Simulation summary

derived from AMSET without the carriers' screening of phonons (r2SCAN's bands fitted to HSE06's, with spin-orbit coupling), and from the phonons' Boltzmann equation (r2SCAN+rVV10) gives tetragonal NaMgSb [P4/nmm] (temperature: 300) a ZT_max (p-type, T = 900 K, κph scaled from 300 K) of 1.01.
derived from AMSET without the carriers' screening of phonons (r2SCAN's bands fitted to HSE06's, with spin-orbit coupling), and from the phonons' Boltzmann equation (r2SCAN) gives orthorhombic ScGeSbTe₄ [Pnma] (temperature: 900, bands: hse06, carriers: holes, doping: 19) a ZT_max (p-type, T = 900 K, κph scaled from 300 K) of 1.51.
derived from AMSET without the carriers' screening of phonons (r2SCAN's bands fitted to HSE06's, with spin-orbit coupling), and from the phonons' Boltzmann equation (r2SCAN+rVV10) predicts that monoclinic YGeSbTe₄ [Cm] has a ZT_max (p-type, T = 900 K, κph scaled from 300 K) of 0.75.
derived from AMSET without the carriers' screening of phonons (r2SCAN's bands fitted to HSE06's, with spin-orbit coupling), and from the phonons' Boltzmann equation (r2SCAN+rVV10) predicts that tetragonal Au₄SiSe₄ [I-42m] (temperature: 300) has a ZT_max (p-type, T = 900 K, κph scaled from 300 K) of 2.65.
derived from AMSET without the carriers' screening of phonons (r2SCAN's bands fitted to HSE06's, with spin-orbit coupling), and from the phonons' Boltzmann equation (r2SCAN) gives MgZn3Sb4 [P21] (temperature: 300) a ZT_max (p-type, T = 900 K, κph scaled from 300 K) of 1.82.
derived from AMSET without the carriers' screening of phonons (r2SCAN's bands fitted to HSE06's, with spin-orbit coupling), and from the phonons' Boltzmann equation (r2SCAN) gives Ag2ZnGeS4 [P-42m] (temperature: 300) a ZT_max (p-type, T = 900 K, κph scaled from 300 K) of 1.50.
derived from AMSET without the carriers' screening of phonons (r2SCAN's bands fitted to HSE06's, with spin-orbit coupling), and from the phonons' Boltzmann equation (r2SCAN) gives half-Heusler TaFeSb [F-43m] (temperature: 300) a ZT_max (p-type, T = 900 K, κph scaled from 300 K) of 0.61.
derived from AMSET without the carriers' screening of phonons (r2SCAN's bands fitted to HSE06's, with spin-orbit coupling), and from the phonons' Boltzmann equation (r2SCAN+rVV10) gives rhombohedral YBi₃Te₆ [R-3m] (temperature: 300) a ZT_max (p-type, T = 900 K, κph scaled from 300 K) of 0.6.
derived from AMSET without the carriers' screening of phonons (r2SCAN's bands fitted to HSE06's, with spin-orbit coupling), and from the phonons' Boltzmann equation (r2SCAN) gives rutile SnO2 [P42/mnm] a ZT_max (p-type, T = 900 K, κph scaled from 300 K) of 0.010.
derived from AMSET without the carriers' screening of phonons (r2SCAN's bands fitted to HSE06's, with spin-orbit coupling), and from the phonons' Boltzmann equation (r2SCAN+rVV10) predicts that rhombohedral ZrIBr [R3m] (temperature: 300) has a ZT_max (p-type, T = 900 K, κph scaled from 300 K) of 1.04.
derived from AMSET without the carriers' screening of phonons (r2SCAN's bands fitted to HSE06's, with spin-orbit coupling), and from the phonons' Boltzmann equation (r2SCAN) predicts that monoclinic MgCdZn₂Sb₄ [P2₁] (temperature: 900, bands: hse06, carriers: holes, doping: 19) has a ZT_max (p-type, T = 900 K, κph scaled from 300 K) of 1.96.
derived from AMSET without the carriers' screening of phonons (r2SCAN's bands fitted to HSE06's, with spin-orbit coupling), and from the phonons' Boltzmann equation (r2SCAN+rVV10) predicts that rhombohedral Bi₂SeS₂ [R-3m] (temperature: 300) has a ZT_max (p-type, T = 900 K, κph scaled from 300 K) of 1.10.